[r²SCAN] La2Pd6Al (R-3m): 5d-projected local density of states at the Fermi level per eV per lanthanum atom = 0.53, 4f-projected local density of states at the Fermi level per eV per lanthanum atom = 0.043, 4d-projected local density of states at the Fermi level per eV per palladium atom = 0.10, 3p-projected local density of states at the Fermi level per eV per aluminum atom = 0.37
[r²SCAN+rVV10] CsNaNpTe3 (P2_1/m, No. 11): computed min. direct gap = 0.78 eV, computed Eg^SOC = 0.69 eV